Computed values

* ordered Mg0.375Hg0.125Zn0.5Se [P3m1, no. 156]: PET-MAD-S 1.6 (machine-learned potential) bulk modulus 53 GPa
* SrMgSi [F-43m]: r²SCAN highest zone-centre vibration of the computed cell 250.5 cm⁻¹, energy of mixing from Mg2Si and Sr2Si in the Fm-3m structure 11.45 meV/atom
* TaMo5 intermetallic [Cmmm, no. 65], at 10 GPa: GGA-PBEsol (remark: without LO-TO splitting) top optical phonon 283 cm⁻¹
* HfVSi2O7 [C2, no. 5]: HISS net moment 0.27 μB per atom
* TaNi6Sn [P4/mmm]: MACE-MPA-0 (machine-learned potential) (remark: without LO-TO splitting) top optical phonon 246 cm⁻¹
* Ba2Sr2SSe3 [Pmmm]: PET-MAD-S 1.6 (machine-learned potential) shear modulus (Hill average) 27.64 GPa, Young's modulus (Hill average) 68.28 GPa, highest zone-centre vibration of the computed cell 216.6 cm⁻¹, energy of mixing from Ba4SSe3 and Sr4SSe3 in the Pmmm structure 26.01 meV/atom, Poisson's ratio (Hill average) 0.235, longitudinal speed of sound in a polycrystal 4.199 km/s
* ordered Sn1.5Si1.5Pb [P3m1, no. 156], -0.5% biaxial strain in the (10-10) plane: r²SCAN lattice constant c 14.45 Å, density 5.855 g/cm³, mean distance to the nearest neighbour 2.633 Å, shortest distance from Sn to its first shell of neighbours 2.594 Å, longest distance from Sn to its first shell of neighbours 2.919 Å, strain normal to the (10-10) plane 0.265 %
* In3Ga3SSe5 [Cm, no. 8]: HSE06+D3(BJ) bulk modulus 34 GPa